* Fe-Ni-In compound FeNi6In (P4/mmm): MACE-MPA-0 (machine-learned potential) elastic constant C44 105.8 GPa
* Ga3AlAsP2Sb (Aem2), silicon dopant on an aluminum site, 1 in 4: PBEsol+D3(BJ) theoretical widest gap near the Fermi level 0.387 eV, theoretical gap between filled and empty levels 0.000 eV
* ZrNb3Si2C6 (P3m1): r²SCAN density of states within about 0.4 eV of the Fermi level 0.257 states/eV per atom
* (11-20) Sn2GeSi surface (R3m), 8.7 Å film, hydrogen-capped: RPBE ionization energy 4.42 eV